Computed values

compound  space group  method  result  expt.
Cs₇V₂F₁₁  No. 139  r2SCAN+U  D_calc 4.78 g/cm3; formation energy ΔEcp relative to the most competing phases 12 meV/atom  -
ZnW₂O₄  No. 227  r2SCAN+U  D_calc 9.80 g/cm3; formation energy ΔEcp relative to the most competing phases 195 meV/atom  -
cubic PTO  No. 221  DFT (r2SCAN)  D_calc 8.26 g/cm3; formation energy ΔEcp relative to the most competing phases 30 meV/atom; cohesive energy (E_coh) 5.72 eV per atom  PbTiO3 (P4mm): density = 7.9 g/cm³ (single crystal)
Rb₂Fe(SO₄)F₂  No. 2  r2SCAN+U  D_calc 3.28 g/cm3; formation energy ΔEcp relative to the most competing phases 52 meV/atom  -
K₂LiVO₄  No. 82  DFT (r2SCAN)  D_calc 2.77 g/cm3; cohesive energy (E_coh) 4.84 eV per atom  -
Rb2BaOs2O7  I4/mmm  DFT (r2SCAN)  D_calc 7.60 g/cm3; cohesive energy (E_coh) 5.02 eV per atom  -
Mn₂NiGaSn  No. 187  DFT (r2SCAN)  D_calc 7.29 g/cm3; formation energy ΔEcp relative to the most competing phases -5 meV/atom; cohesive energy (E_coh) 3.69 eV per atom; N(EF) 0.32 per eV per atom  -
CrMoO₄  No. 113  DFT (r2SCAN)  D_calc 5.56 g/cm3; cohesive energy (E_coh) 5.64 eV per atom  -